Calculated properties

Q: What does r2SCAN meta-GGA give for rhombohedral Lu-Mo-Fe compound Lu2MoFe3 (R-3m) (element: Mo)?
A: The mean screening shift of Mo 3d5/2 is -0.17 eV.